r²SCAN+rVV10 gives Sc6CuAuAl4 (I4/mmm, #139) an energy of formation of -0.5 eV per atom.
DFT (PBEsol) gives MoWCu2Rh2 (Imm2, #44) an energy of formation of 0.2 eV per atom.